DFT results

formula; space group; case; theory; result
Mo₃Ge₂Si₄; I4/mmm, No. 139; substitutional Bi impurity at the Ge site, Bi doping level: 25%; SG4; electronic density of states near the Fermi level (within about 0.4 eV) 0.223 states/eV per atom
Pb3O4; P42/mbc; Fe substituting for Pb (3-fold site), 1 in 12; DFT-r2SCAN; substitutional energy 0.5 eV